With r²SCAN, we obtain for PrMg2Ni9 (space group R-3m) an incompressibility of 143 GPa.